Computed values

Calculations on L12 PtNi3 (Pm-3m) (+2.4% shear strain between [110] and [001]) with r²SCAN yield a reflectance at 589 nm of 69.28 %, a refractive index at 589 nm of 2.505, an extinction coefficient at 589 nm of 4.509, a refractive index at 193 nm of 1.335 and an extinction coefficient at 193 nm of 1.659.
With r²SCAN, we obtain for Ga<sub>6</sub>P<sub>2</sub>BiSb<sub>3</sub> (P3m1) a reflectance at 589 nm of 39.29 %, a refractive index at 589 nm of 4.248, an extinction coefficient at 589 nm of 0.668, a refractive index at 193 nm of 1.009 and an extinction coefficient at 193 nm of 2.494.
With r²SCAN, we obtain for normal spinel MgAl<sub>2</sub>O<sub>4</sub> a reflectance at 589 nm of 6.532 %, a refractive index at 589 nm of 1.687, an extinction coefficient at 589 nm of 0.000, a refractive index at 193 nm of 1.992 and an extinction coefficient at 193 nm of 0.117. In the lab, it shows a refractive index of 1.719 (spinel, at 589 nm, natural mineral).
With r²SCAN, we obtain for anti-CdI2-type Ta<sub>2</sub>C (+2.25% shear deformation between [1-100] and [0001]) a reflectance at 589 nm of 51.52 %, a refractive index at 589 nm of 3.561, an extinction coefficient at 589 nm of 2.929, a refractive index at 193 nm of 2.114 and an extinction coefficient at 193 nm of 2.198.
With r²SCAN, we obtain for Fe2Cu3Ge (P63/mmc) a reflectance at 589 nm of 61.12 %, a refractive index at 589 nm of 2.268, a refractive index at 193 nm of 1.441 and an extinction coefficient at 193 nm of 1.932.
Calculations on Cu<sub>2</sub>ZnGeSe<sub>4</sub> (Pmn2<sub>1</sub>) with BEEF-vdW yield a reflectance at 589 nm of 29.49 %, a refractive index at 589 nm of 3.110, an extinction coefficient at 589 nm of 0.866, a refractive index at 193 nm of 1.966 and an extinction coefficient at 193 nm of 2.122.
With MGGAC, we obtain for ZrAu5Ag2 (I4/mmm) a reflectance at 589 nm of 58.38 %, a refractive index at 589 nm of 2.946, an extinction coefficient at 589 nm of 3.569, a refractive index at 193 nm of 1.194 and an extinction coefficient at 193 nm of 1.714.
With GGA-PBEsol, we obtain for MgSnSe<sub>2</sub> (P4/nmm) a reflectance at 589 nm of 50.71 %, a refractive index at 589 nm of 3.879, a refractive index at 193 nm of 1.810 and an extinction coefficient at 193 nm of 2.082.